Calculated properties

crystal  space group  case  method  remark  result
P₄SeO₇  No. 2  under an applied pressure of 4 GPa  TASK  -  mh* (harmonic average over directions) 2.179 m_0
K₂Cs₄SbP  No. 187  -1% [0001] uniaxial strain  PBEsol  doubtful: the gap is so narrow that the bands may be inverted  mh* (harmonic average over directions) 1.292 m_0
C₆H₂Br₂N₂O  No. 19  -  r2SCAN+D3(BJ)  -  mh* (harmonic average over directions) 5.354 m_0
orthorhombic AgCNS  Pnnm  -  rSCAN  -  mh* (harmonic average over directions) 0.902 m_0
C10H8N6  P21/c  +2.25% shear strain between [100] and [010]  r2SCAN+D4  doubtful  mh* (harmonic average over directions) 3.340 m_0
AlGaSe₂  No. 187  biaxial ε∥ = -1%, (0001) plane  rev-vdW-DF2  -  mh* (harmonic average over directions) 0.321 m_0; median energy of optical excitations 4.696 eV; total energy per atom referenced to zero strain 1.888 meV/atom; half-trace of the in-plane stress tensor (compression negative) -1.133 GPa
Hf₂CN₄  No. 164  +3% biaxial strain in (0001), no Poisson relaxation  r2SCAN  -  mh* (harmonic average over directions) 1.065 m_0; total energy per atom referenced to zero strain 25.57 meV/atom; half-trace of the in-plane stress tensor (compression negative) 10.34 GPa
Mg2CdZnS4  Cm  at 3 GPa  r2SCAN  -  mh* (harmonic average over directions) 0.549 m_0
MnPbNa₂P₂O₈  No. 164  -  r2SCAN  doubtful  mh* (harmonic average over directions) 2.990 m_0
In2Ga2GeO8  C2/m  -2% biaxial strain in the (001) plane  PBEsol  doubtful  mh* (harmonic average over directions) 4.038 m_0
C₄H₁₁NO₂Te  No. 31  -  rev-vdW-DF2  -  mh* (harmonic average over directions) 1.525 m_0
rhombohedral NbKO₃  -  biaxial ε∥ = -4.5%, (112̄0) plane  r2SCAN+D3(BJ)  doubtful  mh* (harmonic average over directions) 1.428 m_0
Pb₅Zn₃Se₄Te₄  No. 8  -  PBEsol  -  mh* (harmonic average over directions) 0.456 m_0; median energy of optical excitations 3.058 eV
Ga₂MgGeN₄  No. 25  -  LDA  doubtful  mh* (harmonic average over directions) 1.210 m_0
Cs₃SO₄F  No. 215  -  PBEsol  doubtful  mh* (harmonic average over directions) 2.564 m_0
C₆H₁₀N₄O  No. 2  -  PBEsol+D3(BJ)  doubtful  mh* (harmonic average over directions) 5.115 m_0
Al₆N₅As  No. 146  biaxial ε∥ = -0.5%, (0001) plane  rSCAN  -  mh* (harmonic average over directions) 0.859 m_0
TaYCdSrO₆  No. 216  using the SrMgYTaO₆ cell parameters  r2SCAN  doubtful  mh* (harmonic average over directions) 0.571 m_0
PdTlCsSe₂  No. 44  -  SCAN  doubtful  mh* (harmonic average over directions) 1.131 m_0
Zn₅CdS₆  No. 146  +4.5% [112̄0] uniaxial strain  SOGGA  -  mh* (harmonic average over directions) 0.404 m_0
Al₄Ga₄P₅As₃  No. 25  -  PBEsol+D3(BJ)  -  mh* (harmonic average over directions) 0.241 m_0; median energy of optical excitations 4.337 eV
InS  No. 58  +3% [100] uniaxial strain  HSE06  doubtful  mh* (harmonic average over directions) 0.672 m_0
S  C2/c  +1.5% shear strain between [010] and [001]  rev-vdW-DF2  -  mh* (harmonic average over directions) 0.395 m_0; total energy per atom referenced to zero strain 0.217 meV/atom; τ 0.189 GPa
Sr₃BaO₄  No. 65  -  r2SCAN  -  mh* (harmonic average over directions) 1.232 m_0